First-principles data

compound & space group & theory & enthalpy of formation [eV/atom] \\
\hline
Na2MgSiSe4 & I-42m & MACE-MPA-0 (machine-learned potential) & -1.0 \\
TaNbWSi$_{6}$ & P2 & r2SCAN meta-GGA & -0.4 \\
MnRhPtZn & F$\bar{4}$3m & PET-OMat-S (machine-learned potential) & -0.4 \\
GaAl$_{2}$BSb$_{4}$ & R3m & PET-OMat-S (machine-learned potential) & 0.1 \\